Computed values

BiCuOSe [P4/nmm], (102) surface; learned potential, on a structure that it relaxed and DFT didn't; adsorption energy of CO by a learned potential, which relaxed the structure: -0.52 eV